DFT results

ωB97X-D3(BJ) gives the reactant-side complex (gas-phase ligand exchange, AlCl3 + Zn(C2H5)2 → Al(C2H5)Cl2 + Zn(C2H5)Cl) (in the singlet electronic state) an Al–H Mayer bond order (longer extra bond linking the reactants) of 0.14 and a Hirshfeld charge of the first reactant fragment of -0.11 e. r2SCAN predicts that the Si adatom on the Ca-terminated CaSi(010) surface (CrB structure) (most stable termination, unreconstructed) (remark: not checked against measurements; uses lower magnetic states in which it wasn't relaxed) has a Vineyard hopping prefactor ν, [001] direction of 6.0 THz and an abs(ν‡), imaginary mode at the transition state, along [001] of 2.8 THz. transition-state theory on rev-vdW-DF2//r2SCAN+rVV10 gives the reaction Si2H6(g) → SiH3* + SiH3* (dissociative adsorption) at the two atoms of one dimer (bare Si and bare Si) on H-passivated Si(001)-2×1, except at the reaction site, with a single As atom in the closest non-bonded top-layer site of the same type (As left uncapped by H, simulation cell 2.36 nm² in area) (remark: r2SCAN+rVV10 missed its lab check on barriers) a log10 of the gas-surface reaction rate in s⁻¹ per free site at a reactant gas pressure of 1 Torr and 400 °C of 1.3, a log10 of the gas-surface reaction rate in s⁻¹ per free site at a reactant gas pressure of 1 Torr and 600 °C of 1.5, a log10 of the gas-surface reaction rate in s⁻¹ per free site at a reactant gas pressure of 1 Torr and 800 °C of 1.7, a log10 of the gas-surface reaction rate in s⁻¹ per free site at a reactant gas pressure of 1 Torr and 1000 °C of 1.9, a log10 k_ads→TS (k in s⁻¹) at 400 °C of 9.2 and a log10 k_ads→TS (k in s⁻¹) at 600 °C of 10.0. r2SCAN+rVV10 predicts that the reaction GaH* + F* + H2(g) → GaH2* + HF(g) at a top Ga atom (originally bonded to 3 F and 2 O) on fluorinated β-Ga2O3(010), with 11.6 F per nm² (1.37 nm² cell) (remark: not checked against measurements; a state may be metastable; the surface is metastable, as it has a lower form) has a ligand uptake energy (negative = exothermic) of 1.59 eV.